Simulation summary

Formula	Symmetry	Case	Method	Remark	log10 of the equilibrium association constant K = [XY]/([X][Y]) in dilute solution at 100 °C (pair and free-solute concentrations per host atom)	log10 of the equilibrium association constant K = [XY]/([X][Y]) in dilute solution at 400 °C (pair and free-solute concentrations per host atom)
Cu	Fm-3m	Ag-O pair (Ag on Cu's site and interstitial O), 108-site supercell	r2SCAN	not checked against measurements; only an order of magnitude, with no vibrational entropy	2.7	2.0